With HSE06-D3(BJ)//r²SCAN+rVV10, we obtain for the etch step (*Ge)2(*GeH)GeBr + HF(g) → (*Ge)2GeBrF + *GeH2 (HF breaking the Ge-Ge dimer bond) on Ge(100)-(2×1), with one H on each dimer atom (1.28 nm² cell) (remark: its k-points omit Γ, so the gap may be too wide) a calculated E$_{gap}$ (thin slab, incl. surface states, before reaction) of 1.75 eV, a slab valence band maximum (VBM) including surface states, relative to vacuum, before reaction of -5.41 eV, a lowest unoccupied level of the slab relative to the vacuum level before reaction of -3.66 eV, a calculated band gap of the thin slab at the transition state, including surface states of 1.49 eV and a calculated E$_g$ of the thin slab with adsorbed products, surface states included of 1.85 eV. With HSE06-D3(BJ)//r²SCAN+rVV10, we obtain for the reaction O-Al(NMe2)2* + H2O → O-Al(NMe2)(OH)* + HNMe2 (co-reactant's ligand exchange; following O-H* + Al(NMe2)3 → O-Al(NMe2)2* + HNMe2; the grafted Al is bonded to one O and one OH of the surface) on hydroxylated α-cristobalite SiO$_2$(101) (single silanols, 4.9 OH/nm²) (A$_{cell}$ = 1.63 nm²) a calculated energy gap of the unreacted thin slab including surface states of 5.01 eV, a highest occupied orbital energy E$_{HOMO}$ of the unreacted slab (vacuum level at zero) of -6.07 eV, a slab LUMO energy relative to vacuum before the reaction step of -1.06 eV and a calculated thin-slab band gap including surface states at the transition state of 5.03 eV. With HSE06-D3(BJ)//r²SCAN+rVV10, we obtain for the etch step F2(g) → F (on a further Si) + F (on the site's neighbour Si), with the surface's P-Si and Si-Si parted (the first reaction of F2 near the Si-Si back bond of (*Si)2(*SiF)SiF; doped with P; P in place of a subsurface Si, two bonds from the site) on F-terminated Si(100)-(2×1) (one F per dimer atom) (A$_{cell}$ = 1.18 nm²) (remark: for very heavy doping, and the dopant's effect is uncertain by about 0.1 eV; its k-points omit Γ, so the gap may be too wide) a calculated E$_g$ of the thin slab with adsorbed products, surface states included of 1.47 eV. Calculations on the etch step (*C)Si(OH)3 + H2O(g) → *CH + Si(OH)4(g) (H2O breaking the last Si-C back bond; once the site has reacted with 2 H2O) on H/4H-SiC(0001) at a coverage of one H on every surface Si site (A$_{cell}$ = 0.98 nm²) with HSE06-D3(BJ)//r²SCAN+rVV10 (remark: may include the relief of strain in an etched pit; on the hexagonally stacked one of this polytype's two terraces) yield a calculated thin-slab band gap including surface states after the reaction step and removal of any gaseous product of 3.40 eV, a slab HOMO energy vs. vacuum after reaction, with any gas-phase product removed of -6.41 eV and a lowest unoccupied orbital energy ε$_{LUMO}$ of the slab relative to E$_{vac}$ (post-step, any volatile product removed) of -3.01 eV. With HSE06-D3(BJ)//r²SCAN+rVV10, we obtain for the etch step (*N)2Si(OH)2 + H2O(g) + H2O(g) → (*N)Si(OH)3 + *NH + H2O(g) (H2O breaking the Si-N back bond, with a second H2O as the proton's relay; once the site has reacted with 1 H2O; the site also has a dative bond to *NH2) on (0001)-oriented β-Si$_3$N$_4$ covered by OH and NH species at respective areal densities of 6.0 and 6.0 per nm² (A$_{cell}$ = 1.50 nm²) (remark: one edge is a state of the slab's back; the surface is metastable, as it has a lower form) a calculated E$_{gap}$ (thin slab, incl. surface states, before reaction) of 5.02 eV, a slab valence band maximum (VBM) including surface states, relative to vacuum, before reaction of -7.06 eV and a lowest unoccupied level of the slab relative to the vacuum level before reaction of -2.04 eV. With r²SCAN+rVV10, we obtain for the etch step (*Ge)2(*SiH)Ge• + CCl4(g) → (*Ge)2(*SiH)GeCl + CCl3(g) (the dangling bond taking Cl from CCl4) on hydrogen-passivated Si$_{0.5}$Ge$_{0.5}$(100)-2×1 surface with a single H bonded to every dimer atom (A$_{cell}$ = 1.22 nm²) (remark: its k-points omit Γ, so the gap may be too wide; one random arrangement of the alloy) a calculated E$_{gap}$ (thin slab, incl. surface states, before reaction) of 0.89 eV, a calculated band gap of the thin slab at the transition state, including surface states of 0.74 eV and a calculated thin-slab band gap including surface states after the reaction step and removal of any gaseous product of 1.66 eV.